At the DFT-r2SCAN level, the Hf adatom on (001)-oriented D022 Al3Hf with an outermost layer of Al (surface atoms displaced to the lowest-energy structure found in the as-cut cell) (remark: not checked against measurements; its lowest form is Hf on Al's site plus Al adatom; uses lower magnetic states in which it wasn't relaxed) shows a harmonic TST rate prefactor ν_0 of 3.2 THz and an absolute value of the transition-state imaginary frequency of 0.9 THz.
At the DFT-r2SCAN level, V_Rh on RhSi(011) (MnP prototype, Si termination) (ideal surface with the energetically preferred termination) (remark: not checked against measurements; a lower path may exist) shows a hTST prefactor for jumps in the [100] direction of 910 THz and a magnitude of the imaginary phonon frequency at the diffusion saddle point, along [100] of 1.7 THz.
According to DFT-r2SCAN, the Ni adatom on Ni/Si-terminated fluorite NiSi2(110) (unreconstructed surface) (remark: not checked against measurements; a lower path may exist; this ideal face wouldn't be stable in equilibrium) has a Vineyard frequency prefactor, [-110] crossing hop of 5.7 THz and a magnitude of the imaginary mode frequency at the saddle point for the hop across [-110] of 2.4 THz.
At the DFT-r2SCAN level, the titanium monovacancy on the mixed silicon–titanium termination of FeB-type TiSi(001) (ideal surface with the energetically preferred termination) (remark: not checked against measurements; a lower path may exist; may include the magnetism of the slab's underside; uses lower magnetic states in which it wasn't relaxed; this ideal face wouldn't be stable in equilibrium) shows a Vineyard frequency prefactor, [010] crossing hop of 1000 THz and a magnitude of the imaginary mode frequency at the saddle point for the hop across [010] of 3.4 THz.